| compound | system | method | remark | result |
|---|---|---|---|---|
| cleavage of the In–P bond by aqueous OH⁻ in the In(OH)2(H2O)-PH2 cluster model of InP | 3 further explicit waters, etchant at 1 mol/L, hydrolysis | r2SCAN-D4/SMD//B3LYP-D4 | this method missed its lab check; includes the metal's uptake of water; the metal may hold too few waters | Gibbs energy of the first transition state relative to the separated reactants (In-P breaks, 25 °C) 57.5 kJ/mol; Gibbs energy of the intermediate relative to the separated reactants (with the bond broken and no new group other than water on the metal, 25 °C) 46.1 kJ/mol |
| In-P bond breaking by HF(aq) in InP modeled as an InCl2(H2O)-PH2 cluster | 3 further explicit waters, etchant at 1 mol/L, a path on which the metal first binds the new group | LC-ωPBE-D3(BJ)/SMD//B3LYP-D4 | this method missed its lab check; includes the metal's uptake of water; the metal may hold too few waters | Gibbs energy of the first transition state relative to the separated reactants (H transfer, 25 °C) 49.4 kJ/mol; Gibbs energy of the first intermediate relative to the separated reactants (with the bond whole and no new group other than water on the metal, 25 °C) -3.0 kJ/mol |
| aqueous cleavage of the Ga-N bond of [Ga(OH)3-NH2]⁻ (a cluster model of GaN in an alkali) by F⁻ | 3 further explicit waters, etchant at 1 mol/L, a path on which the metal first binds the new group | r2SCAN-D4/SMD//B3LYP-D4 | this method missed its lab check; continuum solvation is poor at so high a charge; includes the metal's uptake of water; the metal may hold too few waters | Gibbs energy of the first transition state relative to the separated reactants (Ga-F forms, 25 °C) 28.6 kJ/mol |
| aqueous oxidation of the Si-P bond of Si(OH)3-PH2 (a cluster model of phosphorus-doped silicon) by H2O2 | 3 further explicit waters, etchant at 1 mol/L, multistep oxidation | ωB97M-V/C-PCM//B3LYP-D4 | this method missed its lab check; in ωB97M-V/SMD it lies below a neighboring minimum, so is no barrier from that side | Gibbs energy of the first transition state relative to the separated reactants (Si-O forms and H transfer, 25 °C) 75.6 kJ/mol |
| hydrolysis of the Si–O bond in the SiO2 cluster model Si(OH)3-OSi(OSiH3)3 by H2O in aqueous solution | 3 further explicit waters, in pure water, associative path | ωB97M-V/C-PCM//B3LYP-D4 | this method missed its lab check; in ωB97M-V/SMD it lies below a neighboring minimum, so is no barrier from that side | Gibbs energy of the first transition state relative to the separated reactants (Si-O forms, 25 °C) 47.5 kJ/mol; Gibbs energy of the second transition state relative to the separated reactants (H transfer, 25 °C) 79.1 kJ/mol; Gibbs energy of the fourth transition state relative to the separated reactants (Si-O breaks, 25 °C) 72.1 kJ/mol |
| aqueous cleavage of the Si-N bond of Si(SiH3)3-NHSiH3 (a cluster model of silicon-rich nitride) by acid hydrolysis with H3O⁺ | 3 further explicit waters, etchant at 1 mol/L, associative path | LC-ωPBE-D3(BJ)/SMD//B3LYP-D4 | this method missed its lab check; no saddle was found, so a constrained structure stands in for it | Gibbs energy of the first transition state relative to the separated reactants (Si-O forms, 25 °C) 38.4 kJ/mol |
| breaking of the hafnium-oxygen (Hf-O) bond of the HfO2 model cluster Hf(OH)3-OHf(OH)3 by ethanedioic acid in water | 3 further explicit waters, etchant at 1 mol/L, a path on which the metal first binds the new group | LC-ωPBE-D3(BJ)/SMD//B3LYP-D4 | this method missed its lab check; in ωB97M-V/SMD it lies below a neighboring minimum, so is no barrier from that side; includes the metal's uptake of water; the metal may hold too few waters; forms with a further bridge, which can be much lower, were left out | Gibbs energy of the first transition state relative to the separated reactants (Hf-O forms, 25 °C) -109.1 kJ/mol |
| the aqueous cleavage of the Si-O bond of Si(OH)3-OSi(CH3)3 (a cluster model of a silylated oxide or low-k film) by H3PO4 | 3 further explicit waters, etchant at 1 mol/L, associative path | r2SCAN-D4/SMD//B3LYP-D4 | this method missed its lab check; in ωB97M-V/SMD it lies below a neighboring minimum, so is no barrier from that side | Gibbs energy of the first transition state relative to the separated reactants (Si-O forms, 25 °C) 59.1 kJ/mol; Gibbs energy of the fifth transition state relative to the separated reactants (Si-O breaks, 25 °C) 67.0 kJ/mol |
| aqueous cleavage of the Hf-O bond of Hf(OH)3-OTi(OH)3 (a cluster model of doped or mixed HfO2) by F⁻ | 3 further explicit waters, etchant at 1 mol/L, a path on which the metal first binds the new group | r2SCAN-D4/SMD//B3LYP-D4 | this method missed its lab check; includes the metal's uptake of water; the metal may hold too few waters; forms with a further bridge, which can be much lower, were left out | Gibbs energy of the first transition state relative to the separated reactants (Hf-F forms, 25 °C) -18.4 kJ/mol; Gibbs energy of the intermediate relative to the separated reactants (with the bond whole and a new group other than water on the metal, 25 °C) -77.1 kJ/mol; Gibbs energy of the second transition state relative to the separated reactants (Hf-O breaks, 25 °C) -19.2 kJ/mol; Gibbs energy of the product complex relative to the separated reactants (25 °C) -50.3 kJ/mol |
| HF2⁻ attack on the Si–N bond of Si(SiH3)2(NH2)–NHSiH3 (SiRN cluster model) in water | 3 further explicit waters, etchant at 1 mol/L, associative path | PBE0-D3(BJ)/SMD//B3LYP-D4 | this method missed its lab check; in ωB97M-V/SMD it lies below a neighboring minimum, so is no barrier from that side | Gibbs energy of the first transition state relative to the separated reactants (Si-F forms, 25 °C) 37.3 kJ/mol; Gibbs energy of the third transition state relative to the separated reactants (H transfer, 25 °C) 14.0 kJ/mol |
| NH3-facilitated water attack on cluster-modeled SiGe (GeH(SiH3)(OH)-SiH3) with Ge-Si bond rupture in an aqueous medium | 3 further explicit waters, etchant at 1 mol/L, associative path | LC-ωPBE-D3(BJ)/SMD//B3LYP-D4 | this method missed its lab check; in ωB97M-V/SMD it lies below a neighboring minimum, so is no barrier from that side | Gibbs energy of the first transition state relative to the separated reactants (Ge-O forms and H transfer, 25 °C) 41.8 kJ/mol |
| aqueous cleavage of the Si-Si bond of SiF3-SiH2BH3⁻ (a cluster model of boron-doped silicon) by F⁻ | 3 further explicit waters, etchant at 1 mol/L, associative path | LC-ωPBE-D3(BJ)/SMD//B3LYP-D4 | this method missed its lab check; no saddle was found, so a constrained structure stands in for it; in ωB97M-V/SMD it lies below a neighboring minimum, so is no barrier from that side; continuum solvation is poor at so high a charge | Gibbs energy of the first transition state relative to the separated reactants (Si-F forms, 25 °C) 42.3 kJ/mol |
| aqueous cleavage of the Ge-Ge bond of Ge(OGeH3)(GeH3)2-GeH3 (a cluster model of germanium under its native oxide) by F⁻ | 3 further explicit waters, etchant at 1 mol/L, direct path with no adduct | LC-ωPBE-D3(BJ)/SMD//B3LYP-D4 | this method missed its lab check; no saddle was found, so a constrained structure stands in for it | Gibbs energy of the first transition state relative to the separated reactants (Ge-F forms and Ge-Ge breaks, 25 °C) 140.0 kJ/mol |
| aqueous cleavage of the B-O bond of BF2-OSi(OH)3 (a cluster model of borosilicate glass) by F⁻ with NH4⁺ | 3 further explicit waters, etchant at 1 mol/L, its parts already together, associative path | r2SCAN-D4/SMD//B3LYP-D4 | this method missed its lab check; no saddle was found, so a constrained structure stands in for it; in ωB97M-V/SMD it lies below a neighboring minimum, so is no barrier from that side | Gibbs energy of the first transition state relative to the separated reactants (B-O forms and 2 H transfers, 25 °C) 3.0 kJ/mol |
| splitting of the Si-H bond of the SiGe model compound SiH(GeH3)(OH)-H by the F⁻ anion in water | 3 further explicit waters, etchant at 1 mol/L, associative path | r2SCAN-D4/SMD//B3LYP-D4 | this method missed its lab check; no saddle was found, so a constrained structure stands in for it | Gibbs energy of the first transition state relative to the separated reactants (Si-F forms, 25 °C) 44.4 kJ/mol; Gibbs energy of the second transition state relative to the separated reactants (Si-H breaks, 25 °C) 70.1 kJ/mol |